Simulation summary

Q: What does PET-MAD give for the (111) surface of L12 PdCu3 [Pm-3m]?
A: The adsorption energy of intact H2 from a machine-learned potential, with geometries optimized by the same potential is -0.20 eV.

Task: estimate the HSE06 result for O5Sn2Zn [Cmcm].
Answer: average volume per atom 13.0 Å³ per atom